DFT results

Sn2HgBi2 (space group I4/mmm) by HSE06 -> atomic volume 36.1 Å3/atom
PbNi2F6 (space group P-31m) by MS-PBEl (remark: doubtful: it includes the strain energy of another functional's geometry) -> formation energy per atom -1.99 eV atom⁻¹